crystal  symmetry  system  functional  electron DOS effective mass (G0W0) [m_e]
TlBa₂NbO₆  #87  -  G0W0 from r2SCAN, with spin-orbit coupling where it matters, at 300 K  0.53
Hf3TeSe5  P31m  start: r²SCAN, carriers: electrons  G0W0 from r2SCAN, with spin-orbit coupling where it matters, at 300 K  1.86
Ca₃V₂O₈ (tricalcium divanadate)  #12  -  G0W0 from r2SCAN, with spin-orbit coupling where it matters, at 300 K  3.19
Na₆LiSc₁₄As₇S₁₄  #148  start: r²SCAN, carriers: electrons  G0W0 from r2SCAN, with spin-orbit coupling where it matters, at 300 K  1.71
Ni₆Zr₇S₁₄  #143  start: r²SCAN, carriers: electrons  G0W0 from r2SCAN, with spin-orbit coupling where it matters, at 300 K  4.41
Na4CdP2  Cc  start: r²SCAN, carriers: electrons  G0W0 from r2SCAN, with spin-orbit coupling where it matters, at 300 K  0.13
K₂BiTaO₆  #225  -  G0W0 from r2SCAN, with spin-orbit coupling where it matters, at 300 K  0.57
YMoB₄  #55  start: r²SCAN, carriers: electrons  G0W0 from r2SCAN, with spin-orbit coupling where it matters, at 300 K  1.44
Hg₃GeTe₅  #20  start: r²SCAN, carriers: electrons  G0W0 from r2SCAN, with spin-orbit coupling where it matters, at 300 K  0.09
KNaNb₂Se₄  #164  start: r²SCAN, carriers: electrons  G0W0 from r2SCAN, with spin-orbit coupling where it matters, at 300 K  2.60
cubic potassium metatantalate  -  -  G0W0 from r2SCAN, with spin-orbit coupling where it matters, at 300 K  0.76